## hexagonal tantalum disilicide (TaSi2) [P6_222, #180], vacancy-mediated molybdenum diffusion, substitutional on the Ta site, paired with a Ta vacancy, chemical potentials limited by the elemental phases or spontaneous vacancy formation, competing compounds neglected
r²SCAN results
remark: this method missed its lab check; an upper bound; a lower path may be missing; diffusion in real samples may be far faster
activation energy of diffusion with equilibrium vacancies, Ta-rich: 9.09 eV
activation energy of diffusion with equilibrium vacancies, Si-rich: 7.71 eV

## orthorhombic nickel monosilicide (NiSi) [Pnma, #62], vacancy-mediated titanium diffusion, at a Ni lattice site with a paired Ni vacancy, cell axes ordered b < a < c, rich limits bounded by the pure elements or by spontaneously forming vacancies, no competing compounds included
optB86b-vdW on r²SCAN geometries results
remark: the same calculation in r2SCAN missed its lab check; an upper bound; diffusion in real samples may be far faster
activation energy of diffusion with equilibrium vacancies, Ni-rich: 3.81 eV
activation energy of diffusion with equilibrium vacancies, Si-rich: 2.83 eV

## cubic nickel monoaluminide (NiAl) [Pm-3m, #221], vacancy-mediated germanium diffusion, substitutional on the Ni site, paired with a Ni vacancy, chemical potentials limited by the elemental phases or spontaneous vacancy formation, competing compounds neglected
optB86b-vdW on r²SCAN geometries results
remark: the same calculation in r2SCAN missed its lab check; an upper bound; diffusion in real samples may be far faster
activation energy of diffusion with equilibrium vacancies, Ni-rich: 3.47 eV
activation energy of diffusion with equilibrium vacancies, Al-rich: 2.41 eV

## cubic cobalt disilicide (CoSi2) [Fm-3m, #225], vacancy-mediated tungsten diffusion, substitutional on the Co site, paired with a Co vacancy, chemical potentials limited by the elemental phases or spontaneous vacancy formation, competing compounds neglected
r²SCAN results
remark: this method missed its lab check; an upper bound; a lower path may be missing; diffusion in real samples may be far faster
activation energy of diffusion with equilibrium vacancies, Co-rich: 3.61 eV
activation energy of diffusion with equilibrium vacancies, Si-rich: 2.38 eV

## TiSi2 [Fddd], Zn migration by the vacancy mechanism, on Si's site, paired with a vacancy of Si, axes a < b < c, rich limits set by the pure elements or spontaneous vacancies, ignoring other compounds
PBEsol on r²SCAN geometries results
remark: the same calculation in r2SCAN missed its lab check; diffusion in real samples may be far faster
activation energy of diffusion with equilibrium vacancies, Ti-rich: 2.61 eV
activation energy of diffusion with equilibrium vacancies, Si-rich: 3.61 eV

## cubic ruthenium aluminide (RuAl) [Pm-3m, #221], vacancy-mediated lithium diffusion, substitutional on the Ru site, paired with a Ru vacancy, chemical potentials limited by the elemental phases or spontaneous vacancy formation, competing compounds neglected
RPBE on r²SCAN geometries results
remark: the same calculation in r2SCAN missed its lab check; an upper bound; diffusion in real samples may be far faster
activation energy of diffusion with equilibrium vacancies, Ru-rich: 3.54 eV
activation energy of diffusion with equilibrium vacancies, Al-rich: 2.27 eV

## Al3Sc [Pm-3m], Ag migration by the vacancy mechanism, on Al's site, paired with a vacancy of Al, rich limits set by the pure elements or spontaneous vacancies, ignoring other compounds
RPBE on r²SCAN geometries results
remark: the same calculation in r2SCAN missed its lab check; diffusion in real samples may be far faster
activation energy of diffusion with equilibrium vacancies, Al-rich: 2.36 eV
activation energy of diffusion with equilibrium vacancies, Sc-rich: 1.78 eV

## hexagonal ruthenium metal (Ru) [P6_3/mmc, #194], vacancy-mediated nickel diffusion, replacing ruthenium, with a ruthenium-site vacancy as its partner
r²SCAN results
remark: this method missed its lab check on differences between solutes
intrinsic diffusion activation energy (equilibrium vacancies): 4.72 eV
diffusion activation energy at constant vacancy concentration: 1.90 eV

## tetragonal iridium dioxide (IrO2) [P4_2/mnm, #136], vacancy-mediated aluminum diffusion, substitutional on the Ir site, paired with an Ir vacancy, chemical potentials limited by the elemental phases or spontaneous vacancy formation, competing compounds neglected
r²SCAN results
remark: this method missed its lab check; diffusion in real samples may be far faster
activation energy of diffusion with equilibrium vacancies, Ir-rich: 8.70 eV
activation energy of diffusion with equilibrium vacancies, O-rich: 5.84 eV

## TiAl3 [I4/mmm], Sn migration by the vacancy mechanism, on Al's site, paired with a vacancy of Al, rich limits set by the pure elements or spontaneous vacancies, ignoring other compounds
r²SCAN results
remark: this method missed its lab check; an upper bound; diffusion in real samples may be far faster
activation energy of diffusion with equilibrium vacancies, Ti-rich: 2.71 eV
activation energy of diffusion with equilibrium vacancies, Al-rich: 3.29 eV

## cubic copper (Cu) [Fm-3m, #225], vacancy-mediated cobalt diffusion, replacing copper, with a copper-site vacancy as its partner
RPBE on r²SCAN geometries results
remark: the same calculation in r2SCAN missed its lab check on differences between solutes
intrinsic diffusion activation energy (equilibrium vacancies): 1.75 eV
diffusion activation energy at constant vacancy concentration: 0.79 eV

## cubic hafnium mononitride (HfN) [Fm-3m, #225], vacancy-mediated silicon diffusion, substitutional on the N site, paired with a N vacancy, chemical potentials limited by the elemental phases or spontaneous vacancy formation, competing compounds neglected
optB86b-vdW on r²SCAN geometries results
remark: the same calculation in r2SCAN missed its lab check; diffusion in real samples may be far faster
activation energy of diffusion with equilibrium vacancies, Hf-rich: 3.32 eV
activation energy of diffusion with equilibrium vacancies, N-rich: 4.98 eV

## trigonal divanadium nitride (V2N) [P-31m, #162], vacancy-mediated aluminum diffusion, substitutional on the V site, paired with a V vacancy, chemical potentials limited by the elemental phases or spontaneous vacancy formation, competing compounds neglected
r²SCAN results
remark: this method missed its lab check; diffusion in real samples may be far faster
activation energy of diffusion with equilibrium vacancies, V-rich: 5.25 eV
activation energy of diffusion with equilibrium vacancies, N-rich: 3.61 eV

## cubic tungsten (W) [Im-3m, #229], vacancy-mediated ruthenium diffusion, replacing tungsten, with a tungsten-site vacancy as its partner
r²SCAN results
remark: this method missed its lab check on differences between solutes
intrinsic diffusion activation energy (equilibrium vacancies): 4.88 eV
diffusion activation energy at constant vacancy concentration: 1.27 eV

## cubic zirconium mononitride (ZrN) [Fm-3m, #225], vacancy-mediated zinc diffusion, substitutional on the N site, paired with a N vacancy, chemical potentials limited by the elemental phases or spontaneous vacancy formation, competing compounds neglected
r²SCAN results
remark: this method missed its lab check; diffusion in real samples may be far faster
activation energy of diffusion with equilibrium vacancies, Zr-rich: 2.96 eV
activation energy of diffusion with equilibrium vacancies, N-rich: 5.18 eV

## hexagonal pentatitanium trisilicide (Ti5Si3) [P6_3/mcm, #193], vacancy-mediated nickel diffusion, substitutional on the Ti site, paired with a Ti vacancy, chemical potentials limited by the elemental phases or spontaneous vacancy formation, competing compounds neglected
optB86b-vdW on r²SCAN geometries results
remark: the same calculation in r2SCAN missed its lab check; a lower electronic state may exist; diffusion in real samples may be far faster
activation energy of diffusion with equilibrium vacancies, Ti-rich: 5.16 eV
activation energy of diffusion with equilibrium vacancies, Si-rich: 3.92 eV

## cubic titanium monocarbide (TiC) [Fm-3m, #225], vacancy-mediated cobalt diffusion, substitutional on the Ti site, paired with a Ti vacancy, chemical potentials limited by the elemental phases or spontaneous vacancy formation, competing compounds neglected
r²SCAN results
remark: this method missed its lab check; an upper bound; a lower path may be missing; diffusion in real samples may be far faster
activation energy of diffusion with equilibrium vacancies, Ti-rich: 9.87 eV
activation energy of diffusion with equilibrium vacancies, C-rich: 9.07 eV

## cubic titanium mononitride (TiN) [Fm-3m, #225], migration of the titanium vacancy, self-diffusion, chemical potentials bounded by the elemental phases or spontaneous vacancy formation, competing compounds not considered
optB86b-vdW on r²SCAN geometries results
remark: the same calculation in r2SCAN missed its lab check; diffusion in real samples may be far faster
activation energy of diffusion with equilibrium vacancies, Ti-rich: 6.39 eV
activation energy of diffusion with equilibrium vacancies, N-rich: 3.87 eV

## Mo [Im-3m], Li migration by the vacancy mechanism, on Mo's site, paired with a vacancy of Mo
RPBE on r²SCAN geometries results
remark: the same calculation in r2SCAN missed its lab check on differences between solutes
intrinsic diffusion activation energy (equilibrium vacancies): 3.97 eV
diffusion activation energy at constant vacancy concentration: 1.18 eV

## tetragonal molybdenum disilicide (MoSi2) [I4/mmm, #139], migration of the molybdenum vacancy, self-diffusion, chemical potentials bounded by the elemental phases or spontaneous vacancy formation, competing compounds not considered
RPBE on r²SCAN geometries results
remark: the same calculation in r2SCAN missed its lab check; may not be converged with the cell's size; a structure wasn't relaxed in its final electronic state; diffusion in real samples may be far faster
activation energy of diffusion with equilibrium vacancies, Mo-rich: 9.54 eV
activation energy of diffusion with equilibrium vacancies, Si-rich: 8.16 eV

## tetragonal copper dialuminide (CuAl2) [I4/mcm, #140], vacancy-mediated silicon diffusion, substitutional on the Al site, paired with an Al vacancy, chemical potentials limited by the elemental phases or spontaneous vacancy formation, competing compounds neglected
optB86b-vdW on r²SCAN geometries results
remark: the same calculation in r2SCAN missed its lab check; an upper bound; diffusion in real samples may be far faster
activation energy of diffusion with equilibrium vacancies, Cu-rich: 1.79 eV
activation energy of diffusion with equilibrium vacancies, Al-rich: 2.03 eV